First-principles data

| Compound | Space group | System | Method | Remark | Highest spin moment of any atom [μB] |
|---|---|---|---|---|---|
| Sr2FeTaO6 | P21/c | (010) surface, 11.2 Å film | HSE06 | not the ground state | 4.127 |